Simulation summary

1. Hf4RhAg (space group P4/mmm): LDA energy of formation -0.38 eV/atom
2. SrGaAlTe4 (space group P4/nbm): PBEsol elastic constant C13 15.24 GPa, elastic constant C33 69.98 GPa, elastic constant C44 17.85 GPa, Poisson's ratio (Hill average) 0.243, longitudinal speed of sound in a polycrystal 3.113 km/s, transverse speed of sound in a polycrystal 1.812 km/s
3. YSc2In2N5 (space group I4/mmm): SOGGA11 energy of formation -0.89 eV/atom
4. CsWBr6 (space group R-3m), +3% biaxial strain in the (0001) plane: PBEsol volume 34.7 Å³/atom
5. PtTe (space group P63/mmc): HISS density of states within about 0.2 eV of the Fermi level 0.447 states/eV per atom, mean Fermi velocity 7.113 10⁵ m/s
6. Cd4SO3 (space group P63mc): PBEsol elastic constant C13 79.33 GPa, elastic constant C33 115.9 GPa, elastic constant C44 15.03 GPa, Poisson's ratio (Hill average) 0.420, longitudinal speed of sound in a polycrystal 4.250 km/s, transverse speed of sound in a polycrystal 1.574 km/s
7. SrRh2Zn (space group R-3m): PBEsol resistivity times mean free path, ρλ (mean over directions) 23.69 10⁻¹⁶ Ω m², resistivity times mean free path, ρλ (in the basal plane) 16.49 10⁻¹⁶ Ω m², resistivity times mean free path, ρλ (along c) 187.1 10⁻¹⁶ Ω m², Poisson's ratio (Hill average) 0.324
8. Cu2HgSnSe2Te2 (space group C2): PET-OMAD-S (machine-learned potential) volume 26.7 Å³/atom